Simulation summary

PET-OMAD-S (machine-learned potential) predicts that a neutral As vacancy (site 3 of 3) in InGa4As5 (I-4m2) (30-atom cell, from the pure elements) has an E_f of 2.79 eV.